DFT results

gaseous YCl3(PMe3), name: trichloro(trimethylphosphine)yttrium / ωB97M-V//ωB97X-D3(BJ) / P 3p weight in the hole orbital created by vertical ionization 46 % / Cl 3p weight in the hole orbital created by vertical ionization 16 % / C 2p weight in the hole orbital created by vertical ionization 10 % / Y 4d weight in the hole orbital created by vertical ionization 9 % / H 1s weight in the hole orbital created by vertical ionization 8 % / P 3s weight in the hole orbital created by vertical ionization 5 %
gaseous PMe2(SiMe3), name: dimethyl(trimethylsilyl)phosphine / ωB97M-V//ωB97X-D3(BJ) / P 3p weight in the hole orbital created by vertical ionization 68 % / H 1s weight in the hole orbital created by vertical ionization 9 % / C 2p weight in the hole orbital created by vertical ionization 8 % / P 3s weight in the hole orbital created by vertical ionization 8 % / Si 3p weight in the hole orbital created by vertical ionization 5 % / r.m.s. radius of the orbital that loses an electron on vertical ionisation 1.8 Å